Simulation summary

Ta2PtAl3 [R-3m]; r²SCAN; average interband ε₂ between 800 and 2500 nm: 29